rhombohedral ThPb [R-3m] by r2SCAN meta-GGA → density 12.02 g/cm³, average distance from each atom to its closest neighbor 3.469 Å, lattice constant a 3.535 Å, lattice parameter c 16.83 Å, min. NN distance for Pb 3.469 Å; vs experiment: ThPb (tetragonal, related to α-ThSi2, I41/amd): density = 12.51 g/cm³ (X-ray density, X-ray powder diffraction)
monoclinic BeHg2Zn2O5 [C2/m] by DFT (PBE) → density 7.923 g/cm³, average distance from each atom to its closest neighbor 1.926 Å, lattice constant a 10.84 Å, b lattice parameter 4.057 Å, lattice parameter c 7.214 Å, angle β between the conventional lattice vectors a and c 124.8 °